Calculated properties

SiHCH3* dissociation to CH3* + SiH* on Mo5Si3(110)-Si / harmonic transition-state theory on optB88-vdW//rev-vdW-DF2 (remark: the same calculation in rev-vdW-DF2 missed its lab check on barriers) / log10(k_1/s⁻¹), forward step, T = 200 °C -4.3 / log10(k_1/s⁻¹), forward step, T = 300 °C -1.4 / log10(k_1/s⁻¹), forward step, T = 400 °C 0.6 / log10 of the reverse rate constant in s⁻¹ at 300 °C, per site at unit coverages 0.9
CH3CH2OH* decomposition to CH2CH2OH* and H* on the (111) face of iridium carrying 3.1 acetylacetonate groups per square nanometer, 1.61 nm² cell, acac: acetylacetonate / harmonic transition-state theory on rev-vdW-DF2 (remark: this method missed its lab check on clean surfaces' barriers; the layer has a lower arrangement that the search missed; the layer rearranges into a higher form than its reference, and a lower one may exist; the search may have missed a lower arrangement of the layer) / log10(k_1/s⁻¹), forward step, T = 200 °C 1.6 / log10(k_1/s⁻¹), forward step, T = 300 °C 3.4 / log10(k_1/s⁻¹), forward step, T = 400 °C 4.7 / log10 of the unblocked reaction probability per gas-surface encounter at 300 °C (no blocking by the layer) -10.9
the reaction Cu(P(CH3)3)(Cp)* → Cu(P(CH3)3)* + (Cp)* on Al/Cu-terminated θ-CuAl2(101) / harmonic transition-state theory on r²SCAN+rVV10//rev-vdW-DF2 (remark: the same calculation in rev-vdW-DF2 missed its lab check on barriers; a bond is so stretched that an adsorbate may be little more than its pieces; the saddle has no imaginary mode on a rigid slab) / log10(k_1/s⁻¹), forward step, T = 200 °C 12.0 / log10(k_1/s⁻¹), forward step, T = 300 °C 12.1 / log10(k_1/s⁻¹), forward step, T = 400 °C 12.2
Ru(dmbd)(CO)3* → Ru(CO)3* + dmbd* step on a ruthenium(10-15) surface precovered with 5.9 NH per nm², 1.69 nm² cell, dmbd: 2,3-dimethylbutadiene / harmonic transition-state theory on r²SCAN+rVV10//rev-vdW-DF2 (remark: the same calculation in rev-vdW-DF2 missed its lab check on clean surfaces' barriers; the layer rearranges into a higher form than its reference, and a lower one may exist; an adsorbed state may be short-lived; the search may have missed a lower arrangement of the layer; may be too fast, as any rise to the separated fragments isn't counted) / log10(k_1/s⁻¹), forward step, T = 200 °C 5.3 / log10(k_1/s⁻¹), forward step, T = 300 °C 6.7 / log10(k_1/s⁻¹), forward step, T = 400 °C 7.7
elementary step Rh(CH2CHCH2)3* → Rh(CH2CHCH2)2* + CH2CHCH2* over Rh(111) in the presence of 7.6 preadsorbed CO species per nm², 1.57 nm² cell / harmonic transition-state theory on rev-vdW-DF2 (remark: this method missed its lab check on clean surfaces' barriers; an adsorbed state may be short-lived; the path may rise further; only an estimate, as no saddle converged; may be too fast, as any rise to the separated fragments isn't counted) / log10(k_1/s⁻¹), forward step, T = 200 °C 9.4 / log10(k_1/s⁻¹), forward step, T = 300 °C 9.9 / log10(k_1/s⁻¹), forward step, T = 400 °C 10.3
dissociation of adsorbed RhCl(CO)2 into adsorbed Rh(CO)2 and Cl on CH3-precovered Al/Rh-terminated RhAl(110) (5.9 CH3/nm²), 1.01 nm² cell / harmonic transition-state theory on rev-vdW-DF2 (remark: this method missed its lab check on clean surfaces' barriers; it may split as it lands; no saddle, as the path falls straight to the products; may be too fast, as any rise to the separated fragments isn't counted) / log10(k_1/s⁻¹), forward step, T = 200 °C 13.0 / log10(k_1/s⁻¹), forward step, T = 300 °C 13.1 / log10(k_1/s⁻¹), forward step, T = 400 °C 13.1
Ti5Si3(0001), Si/Ti-terminated: cyclo[CH(SiH)CHCHCHCH]* → cyclo[CH(Si)CHCHCHCH]* + H* / harmonic transition-state theory on r²SCAN+rVV10//rev-vdW-DF2 (remark: the same calculation in rev-vdW-DF2 missed its lab check on barriers; run without spin, with rev-vdW-DF2's change with spin added; the program warned about an electronic state; the barrier may be too low, as DFT didn't follow the whole path; the barrier may be far too high, as the path may not begin at the reactant's lowest pose) / log10(k_1/s⁻¹), forward step, T = 200 °C 6.7 / log10(k_1/s⁻¹), forward step, T = 300 °C 7.8 / log10(k_1/s⁻¹), forward step, T = 400 °C 8.7 / log10 of the reverse rate constant in s⁻¹ at 300 °C, per site at unit coverages -0.4
the reaction Hf(NH3)Br3* → Hf(NH3)Br2* + Br* on Hf/N-terminated HfN(100) / harmonic transition-state theory on RPBE//rev-vdW-DF2 / log10(k_1/s⁻¹), forward step, T = 200 °C 9.5 / log10(k_1/s⁻¹), forward step, T = 300 °C 10.1 / log10(k_1/s⁻¹), forward step, T = 400 °C 10.4 / log10 of the reverse rate constant in s⁻¹ at 300 °C, per site at unit coverages 7.8
CH2CHCHC* → CHCHCHC* + H* on the Mo/Si-terminated (110) surface of tetragonal MoSi2 / harmonic transition-state theory on r²SCAN+rVV10//rev-vdW-DF2 (remark: the same calculation in rev-vdW-DF2 missed its lab check on barriers) / log10(k_1/s⁻¹), forward step, T = 200 °C 6.8 / log10(k_1/s⁻¹), forward step, T = 300 °C 7.9 / log10(k_1/s⁻¹), forward step, T = 400 °C 8.7 / log10 of the reverse rate constant in s⁻¹ at 300 °C, per site at unit coverages 7.8
Al(CH3)2Cl2* + RuCl(CO)3* → Ru(CH3)Cl(CO)3* + Al(CH3)Cl2* step on the (110) surface of RuAl with mixed Al/Ru termination / harmonic transition-state theory on r²SCAN+rVV10//rev-vdW-DF2 (remark: the same calculation in rev-vdW-DF2 missed its lab check on barriers; a bond is so stretched that an adsorbate may be little more than its pieces; the barrier may be far too high, as the path may not begin at the reactant's lowest pose; the path may not begin at the reactant's pose; the slab's lower magnetic state isn't used) / log10(k_f/s⁻¹) at 200 °C, per site at unit coverages -14.4 / log10(k_f/s⁻¹) at 300 °C, per site at unit coverages -9.4 / log10(k_f/s⁻¹) at 400 °C, per site at unit coverages -5.9
reaction Al(Me-amd)(C2H5)2* → Al(C2H5)2* + Me-amd* on Al/Cu-terminated η2-CuAl(001) (axes b < c < a), Me-amd: N,N'-dimethylacetamidinate / harmonic transition-state theory on rev-vdW-DF2 (remark: this method missed its lab check on barriers) / log10(k_1/s⁻¹), forward step, T = 200 °C 10.1 / log10(k_1/s⁻¹), forward step, T = 300 °C 10.8 / log10(k_1/s⁻¹), forward step, T = 400 °C 11.2 / log10 of the reverse rate constant in s⁻¹ at 300 °C, per site at unit coverages 7.0 / log10 of the reactive uptake coefficient per gas-surface collision at T = 300 °C 0.0
reaction Co(tmeda)Cl2* → Co(CH3N(CH3)CH2CHN(CH3)CH3)Cl2* + H* on Co(0001), tmeda: tetramethylethylenediamine / harmonic transition-state theory on rev-vdW-DF2 (remark: this method missed its lab check on barriers; a bond is so stretched that an adsorbate may be little more than its pieces; the barrier may be far too high, as the path may not begin at the reactant's lowest pose; it probably has a faster way to split; further bonds break past the saddle) / log10(k_1/s⁻¹), forward step, T = 200 °C -14.6 / log10(k_1/s⁻¹), forward step, T = 300 °C -10.0 / log10(k_1/s⁻¹), forward step, T = 400 °C -6.7